DFT results

A silicon atom occupying an aluminum lattice site (SiAl) in Al₂Sr₃P₄ in #15 was studied in DD-RSH-CAM (remark: further charges may be stable), where its transition level above valence band (+1/0) equals 1.96 eV, its transition level below conduction band (+1/0) equals 0.22 eV, its transition level above valence band (0/-1) equals 1.98 eV and its transition level below conduction band (0/-1) equals 0.20 eV.
Within r2SCAN meta-GGA, a (0 1 0)-oriented surface of Ti₅Ge₄ in #62 (terminated by Ge over Ti) is found to have an outer atoms move out from slab middle (Ge) of -0.02 Å.
Within DD-RSH-CAM, a native tantalum interstitial (Taᵢ) in Ta₂ZnO₆ in #60 (remark: further charges may be stable) is found to have a transition level above valence band (+5/+3) of 4.16 eV, a transition level below conduction band (+5/+3) of 1.60 eV, a transition level above valence band (+3/+1) of 4.70 eV, a transition level below conduction band (+3/+1) of 1.05 eV, a transition level above valence band (+1/0) of 5.04 eV and a transition level below conduction band (+1/0) of 0.72 eV.
C on N's site next to interstitial H in BN in F-43m was studied in HSE06 hybrid DFT, where its metastable transition level above valence band (-1/-2) equals 4.77 eV and its metastable transition level below conduction band (-1/-2) equals 1.02 eV.